Calculated properties

[MS1] triclinic NiSe6IBr (P1) (remark: doubtful: it includes the strain energy of another functional's geometry): enthalpy of mixing ΔH_mix from the P-1 end members NiSe6Br2 and NiSe6I2 = 0.710 meV atom⁻¹